{"compound": "CsSbPo2", "space_group": "P2_1/c", "system": "Ba_Cs center, in the growth that favours it most", "method": "r2SCAN+rVV10 with HSE06 band edges", "defect formation energy at the valence band maximum (q = +1) [eV]": -0.06, "defect formation energy at the valence band maximum (q = 0) [eV]": 0.68, "defect formation energy at the valence band maximum (q = -1) [eV]": 1.77}
{"compound": "lithium niobate-type MgTiO3", "system": "Vac_O center, in the growth that favours it most", "method": "r2SCAN with HSE06 band edges", "remark": "further charges may be stable", "formation energy ΔE_f with the Fermi level at the center of the bandgap [eV]": -0.34}
{"compound": "Co4Ga intermetallic", "space_group": "I4/m", "system": "(121) surface plane, Co4Ga-terminated, with Co4Ga beneath", "method": "r²SCAN", "surface relaxation Δz of the outer Co atoms (relative to the slab center, outward positive) [Å]": -0.08, "surface relaxation Δz of the outer Ga atoms (relative to the slab center, outward positive) [Å]": 0.27}
{"compound": "A-site-ordered spinel CuInCr4Se8", "system": "Vac_Se⁰ center, site 16e at 0.39 0.39 0.39, Se-rich", "method": "r²SCAN", "unrelaxed formation energy E_f [eV]": 3.05, "Δμ_tot [μB]": 0.0}
{"compound": "perovskite CaZrS3", "system": "Ni_Zr center", "method": "HSE", "remark": "further charges may be stable", "(-1/-2) defect level above the top of the valence band [eV]": 0.21, "(-1/-2) defect level below the bottom of the conduction band [eV]": 1.81}
{"compound": "Ba2InTaO6", "space_group": "Fm-3m", "system": "Ba vacancy", "method": "r2SCAN with HSE06 band edges", "remark": "further charges may be stable", "PL FWHM (300 K, electron capture, initial charge -1) [eV]": 0.63}
{"compound": "tantalum nickel telluride (TaNiTe5)", "space_group": "Cmcm", "method": "r2SCAN+rVV10", "E_f [eV/atom]": -0.33}
{"compound": "Si2N2O", "system": "interstitial Fe (Fe_i) diffusion, orthorhombic, q=0, unpaired electrons: 2", "method": "HSE", "remark": "this method missed its lab check", "ΔE_m ([0 0 1] direction) [eV]": 0.54}